DFT results

We ran OFR2 on AlAuC<sub>2</sub>V<sub>4</sub> (space group P-6m2) and found that its electronic density of states near the Fermi level (within about 0.2 eV) is 0.514 states/eV per atom. We ran r2SCAN-L on Au<sub>3</sub>Nb (space group P4/nmm) and found that its electronic density of states near the Fermi level (within about 0.2 eV) is 0.681 states/eV per atom. When BaBi<sub>2</sub>GaLi (space group I-4m2) (at the lattice parameters of LiBaAlBi<sub>2</sub>) is calculated with r2SCAN+D3(BJ), the electronic density of states near the Fermi level (within about 0.2 eV) is 0.034 states/eV per atom. When Cd<sub>3</sub>Nb (space group Pm-3m) is calculated with LDA+SOC, the electronic density of states near the Fermi level (within about 0.2 eV) is 0.442 states/eV per atom. We ran rSCAN on Au<sub>3</sub>CaSc<sub>2</sub> (space group P4/mmm) and found that its electronic density of states near the Fermi level (within about 0.2 eV) is 0.661 states/eV per atom. When SrAu2Zn (space group R-3m) is calculated with WC, the electronic density of states near the Fermi level (within about 0.2 eV) is 0.382 states/eV per atom and the mean carrier speed at the Fermi energy is 8.268 10⁵ m/s. When PtTeSe (space group P3m1) is calculated with r2SCAN+SOC, the electronic density of states near the Fermi level (within about 0.2 eV) is 0.271 states/eV per atom and the mean carrier speed at the Fermi energy is 4.349 10⁵ m/s. When SnZr<sub>5</sub> (space group Cmmm) is calculated with SOGGA11 (remark: doubtful: the average over energy may be far from the value at the Fermi level itself, and can even change the other way), the electronic density of states near the Fermi level (within about 0.2 eV) is 1.098 states/eV per atom. We ran rev-vdW-DF2 on IrSc<sub>4</sub>Zn<sub>3</sub> (space group P4/mmm) and found that its electronic density of states near the Fermi level (within about 0.2 eV) is 0.697 states/eV per atom. We ran HSE06 on Cu<sub>6</sub>NbTi (space group P4/mmm) and found that its electronic density of states near the Fermi level (within about 0.2 eV) is 0.448 states/eV per atom, its G<sub>Hill</sub> is 45.25 GPa, its Young's modulus (Voigt–Reuss–Hill average) is 123.5 GPa, its elastic stiffness coefficient c<sub>11</sub> is 239.2 GPa, its elastic stiffness coefficient c<sub>12</sub> is 73.90 GPa and its elastic stiffness coefficient c<sub>13</sub> is 140.5 GPa. We ran HSE06 on Sc<sub>2</sub>SiTe (space group R-3m) (ε<sub>biax</sub> = +1% in the (10-10) plane) and found that its electronic density of states near the Fermi level (within about 0.2 eV) is 0.116 states/eV per atom, its strain energy per atom is 1.933 meV atom⁻¹ and its average in-plane stress (tensile positive) is 1.345 GPa. We ran r2SCAN+SOC on C<sub>2</sub>Ge<sub>3</sub>Sn<sub>5</sub> (space group R3m) (4 GPa) and found that its electronic density of states near the Fermi level (within about 0.2 eV) is 0.127 states/eV per atom. When MoP<sub>3</sub>SnTa<sub>3</sub> (space group Amm2) is calculated with r2SCAN+D3(BJ)-ATM, the electronic density of states near the Fermi level (within about 0.2 eV) is 0.401 states/eV per atom. We ran HSE06 on Sc3N2 (space group R-3m) and found that its electronic density of states near the Fermi level (within about 0.2 eV) is 0.456 states/eV per atom. When GeNiPd (space group P4/nmm) is calculated with HSE06, the electronic density of states near the Fermi level (within about 0.2 eV) is 0.123 states/eV per atom. When AuBaO<sub>2</sub> (space group P6<sub>3</sub>/mmc) (under +3.38% shear between [0001] and [11-20]) is calculated with LDA, the electronic density of states near the Fermi level (within about 0.2 eV) is 1.510 states/eV per atom. When LaNi4Ga (space group Cmmm) is calculated with SG4, the electronic density of states near the Fermi level (within about 0.2 eV) is 0.465 states/eV per atom. When Co<sub>2</sub>MgNb (space group P4/mmm) is calculated with HSEsol, the electronic density of states near the Fermi level (within about 0.2 eV) is 0.368 states/eV per atom, the spin polarization P close to the Fermi level is 0.15 %, the G<sub>Hill</sub> is 77.21 GPa, the Young's modulus (Voigt–Reuss–Hill average) is 185.4 GPa, the elastic stiffness coefficient c<sub>11</sub> is 211.3 GPa and the elastic stiffness coefficient c<sub>12</sub> is 66.29 GPa. When BaIn<sub>2</sub> (space group Fd-3m) is calculated with MS-PBEl, the electronic density of states near the Fermi level (within about 0.2 eV) is 0.606 states/eV per atom. When ZrTaSi2 (space group P21/m) is calculated with LDA, the electronic density of states near the Fermi level (within about 0.2 eV) is 0.453 states/eV per atom. When GeHfPdSi (space group Pmn2<sub>1</sub>) is calculated with vdW-DF-cx, the electronic density of states near the Fermi level (within about 0.2 eV) is 0.385 states/eV per atom. When N<sub>2</sub>VWZr (space group Cc) is calculated with HSE06, the electronic density of states near the Fermi level (within about 0.2 eV) is 0.348 states/eV per atom. We ran PBEsol+SOC on AuFe<sub>2</sub>Ni<sub>3</sub> (space group P4/mmm) and found that its electronic density of states near the Fermi level (within about 0.2 eV) is 0.841 states/eV per atom, its maximum site-projected spin moment is 2.630 Bohr magnetons and its largest orbital moment magnitude on any atom is 0.057 Bohr magnetons. We ran HSE06 on RhPdZn2 (space group P4/mmm) and found that its electronic density of states near the Fermi level (within about 0.2 eV) is 0.170 states/eV per atom. We ran PBEsol on As<sub>5</sub>Ga<sub>2</sub>Sb<sub>3</sub> (space group R3m) and found that its electronic density of states near the Fermi level (within about 0.2 eV) is 0.223 states/eV per atom. We ran PBEsol on Cr<sub>2</sub>NbW (space group Fm-3m) (at the lattice parameters of VWCr<sub>2</sub>) and found that its electronic density of states near the Fermi level (within about 0.2 eV) is 0.592 states/eV per atom, its mean carrier speed at the Fermi energy is 5.468 10⁵ m/s and its maximum site-projected spin moment is 0.000 Bohr magnetons. When Ba<sub>2</sub>Cd<sub>3</sub>Ge (space group R-3m) is calculated with PBEsol, the electronic density of states near the Fermi level (within about 0.2 eV) is 0.660 states/eV per atom, the G<sub>Hill</sub> is 20.89 GPa, the Young's modulus (Voigt–Reuss–Hill average) is 53.69 GPa, the elastic stiffness coefficient c<sub>11</sub> is 70.69 GPa, the elastic stiffness coefficient c<sub>12</sub> is 28.08 GPa and the elastic stiffness coefficient c<sub>13</sub> is 28.84 GPa. When Re<sub>3</sub>S<sub>3</sub>Se<sub>2</sub>Te (space group P3m1) is calculated with LDA, the electronic density of states near the Fermi level (within about 0.2 eV) is 0.825 states/eV per atom and the maximum site-projected spin moment is 0.045 Bohr magnetons. We ran HISS on InIr<sub>2</sub>Zr (space group I4/mmm) and found that its electronic density of states near the Fermi level (within about 0.2 eV) is 0.179 states/eV per atom and its mean carrier speed at the Fermi energy is 10.66 10⁵ m/s. We ran vdW-DF-cx on MnNi<sub>4</sub>Pd (space group F-43m) and found that its electronic density of states near the Fermi level (within about 0.2 eV) is 1.242 states/eV per atom and its maximum site-projected spin moment is 3.631 Bohr magnetons. When MoSi<sub>2</sub>Ti (space group C2/m) (at the lattice parameters of TiNbSi<sub>2</sub>) is calculated with WC, the electronic density of states near the Fermi level (within about 0.2 eV) is 0.696 states/eV per atom and the mean carrier speed at the Fermi energy is 4.447 10⁵ m/s. We ran LDA on CaZn2GaSi (space group I4mm) and found that its electronic density of states near the Fermi level (within about 0.2 eV) is 0.196 states/eV per atom.